## wurtzite Al0.75Sc0.25N co-doped with Ca (4.17% of cation sites) and Zr (4.17% of cation sites), fully relaxed, single Al32Sc12Zr2Ca2N48 SQS
DFT-PBEsol results
remark: the same calculation in r2SCAN+rVV10 missed its lab check
optical permittivity perpendicular to c: 5.46
optical permittivity along c: 5.74

## tetragonal (P42/nmc) HfO2 with V on 12.5% of the cation sites and N on 6.25% of the anion sites, stress-free, one quasi-random Hf28V4O60N4 cell
HSE06 on r2SCAN+rVV10 geometries results
remark: not checked against measurements; the tetragonal cell is distorted, and is tetragonal only on average
theoretical band gap (counting any defect levels): 3.6 eV

## isomerization of the cyclic adsorbate cyclo[C(CH2CH3)(O)CCCCH]* to ring-opened CH3CH2C(C)(O)CHCC* on Ru(10-15)
optB88-vdW//rev-vdW-DF2 results
remark: the same calculation in rev-vdW-DF2 missed its lab check; the barrier may be too low, as DFT didn't follow the whole path
activation barrier from the adsorbed reactant: 0.27 eV

## SiO2/4H-SiC (polar faces), Si atom (bonded to 4 C at 1.81 to 1.92 Å; bonded to the added C; 3.0 Å into the 4H-SiC from the interface at the Si face (0001) of 4H-SiC) at interstitial C (charge -1; spin moment 1 μB; 3.1 Å into the 4H-SiC from the interface at the Si face (0001) of 4H-SiC) in a stack
PBEsol ΔSCF on HSE06 geometries results
remark: atoms' shifts narrowly missed their lab check; one small model of the interface; the frozen core made Si's shifts 12% too large in test molecules
initial-state part of the Si 2p shift (relative to the same atom without the defect): -0.45 eV
final-state (screening) part of the Si 2p shift (relative to the same atom without the defect): -0.11 eV

## 180° ferroelectric domain wall lying in the (21-30) plane of wurtzite Al0.500Ga0.500N, kinked IDB*, kink spacing 2½ cells, migrating by kink motion, single random configuration of 216 sites
PBEsol on r2SCAN+rVV10 geometries results
remark: not checked against measurements
wall energy: 330 mJ/m²

## bare W(110), ordered monolayer of the phosphonic acid C12H11O3P (R-PO(OH)2 → RPO3H* + ½ H2, R = biphenyl-4-yl)
rev-vdW-DF2 results
remark: this kind of calculation missed its lab check
packing density with the lowest energy per molecule (out of 3.54, 4.04 and 4.72): 4.72 molecules/nm²

## amorphous phase of In-Ga-Zn-O with 2:2:1 cation stoichiometry, Zn atom (bonded to 4 O at 1.89 to 2.02 Å), melt-quench model no. 3, without defects
r2SCAN with semicore states results
remark: such values missed their lab check; a learned potential made the glass
quadrupole coupling C_Q of ⁶⁷Zn: -25.7 MHz

## Cd11Ba in I41/amd, r2SCAN-optimized geometry
DFT-PBEsol results
ballistic conductance per area (across the (001) plane): 0.221 ×10¹⁵ S/m²
ballistic conductance per area (across the (100) plane): 0.264 ×10¹⁵ S/m²
ballistic conductance per area (across the (110) plane): 0.258 ×10¹⁵ S/m²
ballistic conductance per area (across the (101) plane): 0.243 ×10¹⁵ S/m²
ballistic conductance per area (across the (111) plane): 0.253 ×10¹⁵ S/m²

## breithauptite (nickel antimonide)
RPBE + Boltzmann transport with electron-phonon scattering results
remark: the same calculation in r2SCAN missed its lab check
phonon-limited resistivity at 295 K (along a): 9.98 μΩ cm
phonon-limited resistivity at 295 K (along c): 12.9 μΩ cm
phonon-limited resistivity at 295 K (from the conductivity's mean over directions): 10.8 μΩ cm
electron mean free path at 295 K, as ρλ over the phonon-limited resistivity: 8.96 nm

## amorphous InGaZnO4 with a low mass density of 5.24 g cm⁻³, Zn atom (bonded to 4 O at 1.89 to 1.98 Å), melt-quench model no. 5, without defects
HSE06 on r2SCAN geometries results
remark: such values missed their lab check; a learned potential made the glass
quadrupole coupling C_Q of ⁶⁷Zn: 21.8 MHz

## reaction Al(C2H5)3(g) + SiH4(g) → Al(C2H5)2(SiH3)(g) + C2H6(g)
PW6B95-D3(BJ)//ωB97X-D3(BJ) results
remark: not checked against measurements
activation enthalpy at 298 K (from separated reactants, singlet path): 106.5 kJ/mol

## an isolated pair of neutral Be and I atoms, lowest electronic state found, relative to the separate atoms
scalar-relativistic PBE0 results
remark: not checked against measurements
interaction energy (0.125 Å apart): 9670.8 eV
interaction energy (0.15 Å apart): 7064.4 eV
interaction energy (0.2 Å apart): 4170.5 eV
interaction energy (0.25 Å apart): 2630.3 eV
interaction energy (0.35 Å apart): 1205.7 eV
interaction energy (0.4 Å apart): 871.9 eV

## the gas-phase ion-pair formation e⁻ + InH(NMe3) → InH⁻ + NMe3⁺ + e⁻
PBE0-D3(BJ)//ωB97X-D3(BJ) results
remark: not checked against measurements
thermochemical threshold energy at 0 K: 7.72 eV

## Ga in place of one Mo atom in the top plane of the Mo(111) surface
RPBE on rescaled rev-vdW-DF2 geometries results
remark: the same calculation in rev-vdW-DF2 missed its lab check on pure metals
substitution energy (Ga taken from gaseous GaH3 minus 3/2 H2, Mo returned to solid Mo): -2.50 eV
segregation energy (from the like site 5.2 Å deep, negative if this site is favored): -1.71 eV

## N vacancy near the interface of Si3N4 on polar GaN surfaces, 6.0 Å into the GaN from interface 2, the N face, (000-1), of GaN against Si3N4, total charge +2, reaction: H in the N vacancy → the vacancy + H on a nearby anion
r2SCAN + transition-state theory with a kT/h prefactor results
remark: one path at one site in one model; the products have a lower arrangement; not checked against measurements
log10 of the zero-point-corrected reverse rate per second (at 125 °C): 0.2
log10 of the zero-point-corrected reverse rate per second (at 400 °C): 5.6

## Si(100)-(2×1), with one H on each dimer atom, then modified (H replaced by F: 6.8 per nm²), recoil ejection of SiF from the surface, kick along the outward normal to the group SiF as a whole, which has 3 Si-Si bonds to the surface and whose Si lies 1.51 Å below the highest atom, 1.18 nm² cell at 0 K
r2SCAN molecular dynamics results
remark: this method missed its lab check on differences between elements' cohesive energies; the threshold for a recoil of one of its atoms alone could be quite different
threshold recoil energy: 8.16 eV
ratio of the threshold recoil energy to the frozen-atom removal energy: 1.30